Simulation summary

Formula  Symmetry  Case  Functional  Remark  Result
amorphous Si$_{3}$N$_{4}$ surface with 4.3 NH$_{2}$ nm⁻² and 4.3 NH nm⁻²  -  MoCl5 adsorbed on a full inhibitor layer of octylphosphonic acid (bound by OctPO3H2 + NH2* → PC8H18O3* + NH3; 4.3 per nm²), surface cell area 1.16 nm²  transition-state theory on HSE06-D3(BJ)//r2SCAN+rVV10  not checked against measurements; one patch of a glass that a learned potential made; the slab has a lower form; with estimated vibrations  log10(k$_{des}$/s⁻¹) for molecular desorption at 250 °C 12.1
O vacancy holding two H in amorphous In-Ga-Zn oxide (In:Ga:Zn = 5:1:3)  -  per-site values, averaged  HISS  a learned potential made the glass; not checked against measurements; a larger cell would probably lower r2SCAN's barrier at most sites  minimum elementary-step reaction barrier from two metal-coordinated H to one metal-coordinated H plus a hydroxyl (defect charge 0) 1.50 eV; H$_{2}$ formation barrier from two metal-bound H (lowest single hop, charge state 0) 1.35 eV
otherwise clean Si(001)-2×1, with one C atom in the nearest like top site that isn't bonded to the site  -  reaction SiH2* → SiH* + H* (decomposition of an adsorbed fragment; the group's H moves to a surface Si atom that is bonded to its site) bridging neighbouring atoms of two dimers in one row (Si and Si), 2.36 nm² cell  r2SCAN+rVV10  a state with two lone dangling bonds may have a lower, spin-polarized form  r(H-Si), bond formed, in the product geometry 1.49 Å
Mo(110) with one threefold-site O atom per two top-layer Mo atoms (2×1 periodicity)  -  Cl atom (bonded to Mo; one of 2 alike) of intact adsorbed MoO2Cl2, surface coverage 0.89 nm⁻²  PBEsol ΔSCF on r2SCAN+rVV10 geometries  not checked against measurements; partly dissociated, with a bond stretched by over 18%  chemical shift of the chlorine 2p3/2 binding energy relative to chlorine bonded to molybdenum in MoO$_{2}$Cl$_{2}$ vapour, corrected by adding the work function of the adsorbate-free surface -3.38 eV
InCl$_{3}$ adsorbate on a hydroxylated TiO$_{2}$(001) anatase surface with a terminal OH coverage of 4.7 per nm²  -  molecular adsorption, coverage 0.78 nm⁻²  r2SCAN+rVV10  the real surface's reconstruction is left out  net atoms-in-molecules (Bader) charge on the adsorbate -0.04 e; vacuum energy level shift on adsorption 0.48 eV
amorphous InZnO_x (In/Zn = 1/3)  -  O atom (bonded to 3 In and 1 Zn; 2.63 Å from the defect) at an O vacancy holding two H (charge +2; as one H on metal and a hydroxyl; the missing O was bonded to 1 In and 3 Zn; nearest metals Zn at 2.0 Å, Zn at 2.3 Å, Zn at 2.4 Å, In at 2.4 Å and Zn at 3.2 Å)  DFT (r2SCAN)  such values missed their lab check; a learned potential made the glass; the sign means little, as η is near 1  ¹⁷O quadrupole coupling C_Q (eQV_zz/h) 3.16 MHz; electric-field-gradient (EFG) asymmetry η 0.95
the aqueous cleavage of the Si-Si bond of Si(SiH3)(CH3)(OH)-SiH3 (a cluster model of silicon with carbon) by water  -  3 further explicit waters, in pure water, direct path with no adduct  PBE0-D3(BJ)/SMD//B3LYP-D4  this method missed its lab check  activation free energy at 25 °C (largest rise from the reactants or any earlier minimum) 105.6 kJ/mol; log10 of the reaction rate per bond in 1/s from the Eyring equation for pure water at 25 °C -5.7
wurtzite AlN with 4.17% Li and 4.17% P on the cation sublattice  -  single-domain, fully relaxed Al$_{44}$Li$_{2}$P$_{2}$N$_{48}$ supercell, one special quasi-random structure  r2SCAN+rVV10  not checked against measurements  elastic constant C$_{11}$ 387 GPa; elastic constant C$_{12}$ 134 GPa; elastic constant C$_{13}$ 103 GPa; elastic constant C$_{33}$ 363 GPa; elastic constant C$_{44}$ 117 GPa
tetragonal LaNiOP  P4/nmm  geometry optimized at the r²SCAN level  DFT (PBEsol)  -  areal ballistic conductance for transport normal to the (001) plane 0.0399 ×10¹⁵ S/m²; areal ballistic conductance for transport normal to the (100) plane 0.589 ×10¹⁵ S/m²; areal ballistic conductance for transport normal to the (110) plane 0.550 ×10¹⁵ S/m²; areal ballistic conductance for transport normal to the (101) plane 0.529 ×10¹⁵ S/m²; areal ballistic conductance for transport normal to the (111) plane 0.521 ×10¹⁵ S/m²
third transition state in the aqueous cleavage of the Si-N bond of Si(OSiH3)2(NH2)-NHSiH3 (a cluster model of silicon oxynitride) by OH⁻  -  3 further explicit waters, etchant at 1 mol/L, associative path; at this point: Si-N breaks  ωB97M-V/SMD//B3LYP-D4  -  Si-N WBO (bond to leaving group) 0.19; IAO charge on the central Si atom 1.83 e; IAO charge on the leaving N -0.99 e
tetragonal titanium trialuminide (TiAl$_{3}$)  I4/mmm  zinc diffusion via vacancies, substitutional on the Al site, paired with an Al vacancy, chemical potentials limited by the elemental phases or spontaneous vacancy formation, competing compounds neglected  RPBE on r2SCAN geometries  the same calculation in r2SCAN missed its lab check; an upper bound; diffusion in real samples may be far faster  diffusion activation energy at the equilibrium vacancy concentration under Ti-rich conditions 2.57 eV; diffusion activation energy at the equilibrium vacancy concentration under Al-rich conditions 3.08 eV
rutile TiO2 with 1 Al for Ti and 1 interstitial H in 16 formula units  -  lowest arrangement found, stress-free, space group P1  r2SCAN+rVV10  not checked against measurements; the rutile cell can't hold a distortion that may lower it  effective coordination number (ECoN) of Al 6; maximum aluminum offset with respect to its site in the ideal structure 0.02 Å; maximum oxygen offset with respect to its site in the ideal structure 0.19 Å; average length of the bonds to hydrogen 0.978 Å; length of the shortest bond to any hydrogen atom 0.978 Å; effective coordination number (ECoN) of H 1